{"formula": "Sc6ZnCd4Si", "sg": "Amm2, orthorhombic", "xc": "DFT (r2SCAN)", "Cd–neighbour distance averaged over the 8 closest atoms [Å]": 3.003}